K2PdC2 [P-3m1]
functional: GGA-PBEsol
m_e*: 0.37 mₑ

W₂MoS₄Se₂, 2D sheet
functional: PW91
remark: doubtful
IP: 6.0 eV